DFT results

formula; case; functional; remark; TS Al···I distance (bond cleavage) [angstrom]; rigid-slab imaginary frequency at the first-order saddle point, given as a positive number [cm-1]; Q_ads^TS (Bader, net) [e]; ZPE(TS) − ZPE(reactant state) [eV]
the reaction AlI3* → AlI2* + I* on Al-terminated θ-CuAl2(001) precovered with 2.2 Me-amd per nm²; 1.83 nm² cell, Me-amd: N,N'-dimethylacetamidinate; rev-vdW-DF2; "the layer has a lower arrangement that the search missed; the layer rearranges into a higher form than its reference, and a lower one may exist"; 3.42; 82; -1.40; -0.01
AlH₂I_ads → AlH₂_ads + I_ads on aluminum-terminated Ni₂Al₃(101̄1); -; rev-vdW-DF2; -; 3.22; 74; -1.38; -0.01